Simulation summary

At the BEEF-vdW level, Ge substituting for In in Pd3Cu3In2 (space group Pmmm) (1 in 8) shows a substitution energy E_sub of 0.4 eV.

At the PBEsol level, Zn incorporated on the Cu sublattice in 2H-CuAlO2 (space group No. 194) (sublattice concentration 1/8) shows a substitution energy E_sub of 0.7 eV.

According to MACE-MPA-0 (machine-learned potential), Si substituting for As in HfCo4As2 (space group P42/mnm) (1 in 8) has a substitution energy E_sub of -0.8 eV.

At the r2SCAN level, C substituting for N in Ti3AuN (space group Cmcm) (1 in 6) shows a substitution energy E_sub of 1.9 eV.

At the LDA level, Co substituting for Ta in Ta (space group Im-3m) (1 in 32) (remark: doubtful: it includes the strain energy of another functional's geometry) shows a substitution energy E_sub of -0.1 eV.

According to SevenNet-l3i5 (machine-learned potential), vanadium incorporated on the Mn sublattice in Mn2B (space group No. 140) (sublattice concentration 1/16) has a substitution energy E_sub of -0.3 eV.

At the HSE06 level, Si substituting for Ga in Li2InGaSe4 (space group I-4) (1 in 5) shows a substitution energy E_sub of 2.4 eV.

At the r²SCAN+rVV10 level, Ir incorporated on the Ru sublattice in NaCa3RuO6 (space group No. 167) (sublattice concentration 1/4) (remark: not the ground state) shows a substitution energy E_sub of 1.3 eV.

According to r²SCAN+rVV10, Mo substituting for Ti in Ba2TiFeO6 (space group Fm-3m) (1 in 4) has a substitution energy E_sub of 0.8 eV.

According to PBEsol+D3(BJ), Sb incorporated on the Se sublattice in Cd4AsSe2I (space group No. 121) (sublattice concentration 1/8) (remark: doubtful: it includes the strain energy of another functional's geometry) has a substitution energy E_sub of 2.0 eV.

According to LDA, Ti substituting for Ga in β-GaSe (space group P63/mmc) (1 in 16) (remark: doubtful: it includes the strain energy of another functional's geometry) has a substitution energy E_sub of 0.7 eV.

According to LDA, Sb incorporated on the N sublattice (site 2 of 4) in ordered Ga2.5Al0.5N2As (space group No. 8) (sublattice concentration 1/12) (remark: doubtful: it includes the strain energy of another functional's geometry) has a substitution energy E_sub of 1.5 eV.

At the HSE06 level, Fe incorporated on the Ni sublattice in PdCo2NiGe2 (space group No. 156) (sublattice concentration 1/6) (remark: doubtful: it includes the strain energy of another functional's geometry) shows a substitution energy E_sub of 1.1 eV.

At the r2SCAN level, Ge incorporated on the Ga sublattice in MAX-phase Ta2GaC (sublattice concentration 1/8) (remark: doubtful) shows a substitution energy E_sub of 0.4 eV.

At the LDA level, Hg substituting for Cu in CuIn3As2Te2 (space group P-4m2) (1 in 4) (remark: doubtful: it includes the strain energy of another functional's geometry) shows a substitution energy E_sub of 0.2 eV.

According to PBEsol, P incorporated on the As sublattice in Cu3AsS4 (space group No. 215) (sublattice concentration 1/4) has a substitution energy E_sub of -0.4 eV.

According to PBEsol, Ga incorporated on the Zn sublattice in anti-bixbyite Zn3N2 (sublattice concentration 1/24) (remark: doubtful) has a substitution energy E_sub of 0.1 eV.

At the MACE-MPA-0 (machine-learned potential) level, Ru incorporated on the Ta sublattice (site 1 of 2) in 6R-TaSe2 (sublattice concentration 1/8) (remark: doubtful: it includes the strain energy of another functional's geometry) shows a substitution energy E_sub of 0.7 eV.

According to MACE-MPA-0 (machine-learned potential), C substituting for N (site 2 of 8) in InAl7N8 (space group Pm) (1 in 16) has a substitution energy E_sub of 3.3 eV.

At the r2SCAN level, Ta substituting for Hf in HfZrCTe (space group P-3m1) (1 in 8) shows a substitution energy E_sub of 1.3 eV.

According to LAK, Ga incorporated on the Zn sublattice in BeZnS2 (space group No. 122) (sublattice concentration 1/8) (remark: doubtful: it includes the strain energy of another functional's geometry) has a substitution energy E_sub of 2.2 eV.

At the SOGGA level, La incorporated on the U sublattice in C15 UIr2 (sublattice concentration 1/8) (remark: doubtful: it includes the strain energy of another functional's geometry) shows a substitution energy E_sub of -0.3 eV.

According to r²SCAN+rVV10, vanadium incorporated on the Mn sublattice in Y2ZnMnO6 (space group No. 12) (sublattice concentration 1/4) has a substitution energy E_sub of -1.3 eV.

At the vdW-DF3-opt2 level, Na incorporated on the Sr sublattice in SrAg2S2 (space group No. 164) (sublattice concentration 1/9) shows a substitution energy E_sub of 3.0 eV.

According to r²SCAN+D3(BJ), B incorporated on the N sublattice in Ti3Zn3N (space group No. 227) (sublattice concentration 1/4) has a substitution energy E_sub of 3.3 eV.

According to SevenNet-0 (machine-learned potential), Mo incorporated on the Ta sublattice (next to 13 Mn and 3 Ta) in TaMn3 (space group No. 156) (sublattice concentration 1/9) (remark: not the ground state) has a substitution energy E_sub of 0.1 eV.

At the PBEsol level, Ga incorporated on the Ge sublattice in Heusler MnCo2Ge (sublattice concentration 1/8) shows a substitution energy E_sub of 0.0 eV.

At the r²SCAN+SOC level, Ir incorporated on the Pt sublattice in FeSi-type PtAl (sublattice concentration 1/16) (remark: doubtful: it includes the strain energy of another functional's geometry) shows a substitution energy E_sub of 0.6 eV.

At the r²SCAN+SOC level, Y incorporated on the Pt sublattice (next to 6 Te) in mitrofanovite Pt3Te4 (sublattice concentration 1/21) (remark: doubtful: it includes the strain energy of another functional's geometry) shows a substitution energy E_sub of -1.3 eV.

According to PBEsol, Nb incorporated on the Hf sublattice in Hf2TiCN2 (space group No. 164) (sublattice concentration 1/8) has a substitution energy E_sub of 1.1 eV.

According to r2SCAN, Bi incorporated on the Pb sublattice (site 2 of 2) in Pb6Se5 (space group No. 12) (sublattice concentration 1/18) (remark: doubtful: the cells may differ in a second way, such as a distortion that only some of them made, so their differences needn't come from the stated change) has a substitution energy E_sub of 0.8 eV.

According to PBEsol, Cl substituting for B in Hf2Ru6B (space group Fm-3m) (1 in 4) (remark: doubtful) has a substitution energy E_sub of 2.1 eV.